With HSE06+D3(BJ), we obtain for InAlS3 (R3m) (+1.5% biaxial strain in the (0001) plane) a computed smallest direct gap of 2.752 eV.